HSE06 gives hafnium zirconium vanadium telluride (Hf$_2$ZrVTe$_8$) [P-3m1] a largest local magnetic moment (spin contribution) of 1.879 μB.